DFT results

crystal, symmetry, system, functional, remark, result
NaMn₃AlO₈, "R3̄m, #166", -, hybrid DFT (HSE06), -, elastic modulus E at the HSE06 level 232 GPa; shear modulus calculated with the HSE06 hybrid functional 95 GPa; HSE06 bulk modulus 135 GPa; specific modulus 55.0 GPa cm³/g
chromous orthosilicate (Cr₂SiO₄), "I4̄2m, #121", -, r²SCAN+U, -, mass density 3.93 g cm⁻³; signed distance to the hull of all other phases (positive above) 160 meV atom⁻¹
ScTiN2, R-3m, -, hybrid DFT (HSE06), -, HSE06 bulk modulus 264 GPa; shear modulus calculated with the HSE06 hybrid functional 200 GPa; elastic modulus E at the HSE06 level 480 GPa
Mn₁₃Pd₇Ga, "I4mm, #107", -, DFT (r2SCAN), -, average volume per atom 14.7 A^3/atom
Cu3BeFe8O16, C2, -, r²SCAN+U, -, rigidity modulus 69 GPa; Young's modulus E 184 GPa
MoBr₄Cl, "P1̄, #2", -, r²SCAN+U+rVV10, -, bulk modulus B 15 GPa
Sr₃AuPO₂, "P1̄, #2", no spin, DFT (r2SCAN), -, calculated electronic band gap 0.44 eV
TlInO₄H₂, "R3̄m, #166", -, r²SCAN+rVV10, -, E_form -1.22 eV/atom
MgHfZn₂, "P3m1, #156", -, DFT (r2SCAN), the magnetic order is undecided, maximum magnetic moment on an individual atom 0.45 μB; net magnetization 0.09 T; spin polarization ratio at the Fermi energy (absolute value) 30 %; energetic preference for ferromagnetism over the lowest-lying alternative ordering 1 meV per magnetic atom
gallium(II) selenide (GaSe), "Pnnm, #58", (110) face, r²SCAN+rVV10, -, surface energy γ 0.40 J m-2
Ca7LaNi4Co4N8, Pmm2, -, DFT (r2SCAN), -, average volume per atom 15.1 A^3/atom
V₄MnFe₂, "I4/mmm, #139", -, DFT (r2SCAN), -, mass density 6.99 g cm⁻³; signed distance to the hull of all other phases (positive above) 15 meV atom⁻¹; atomisation energy per atom 4.58 eV/atom; DOS(EF) 0.64 per eV per atom